DFT results

C22H22CoN8O6S2 in P-1, no. 2 by r2SCAN+rVV10 → volume 10.2 Å³ per atom
monoclinic MnSO3·3H2O by r2SCAN+U+rVV10 → mean Bader charge (Mn) 1.61 e, mean Bader charge (H) 0.64 e, mean Bader charge (S) 2.60 e, mean Bader charge (O) -1.34 e